Formula & Symmetry & Theory & Result \\
\hline
lithium aluminum disulfide & I$\bar{4}$2d, no. 122 & r2SCAN & formation enthalpy -1.5 eV atom⁻¹ \\
FeCoB & P4/mbm, no. 127 & PBE & crystallographic density D$_{x}$ 7.85 g/cc; formation energy ΔE$_{cp}$ relative to the most competing phases 22 meV/atom; crystal binding energy relative to isolated atoms 5.67 eV atom⁻¹; density of states at the Fermi level 0.97 per eV per atom \\